Computed values

bixbyite In2O3, nickel replacing indium, q = -1, S = 1, 6-coordinate In site, mean In–O distance 2.18 Å, near-S6 symmetry / r2SCAN on HSE06 geometries / N↑ − N↓ summed over all In atoms 0.01 electrons / N↑ − N↓ summed over all Ni atoms 1.70 electrons / N↑ − N↓ summed over all O atoms 0.29 electrons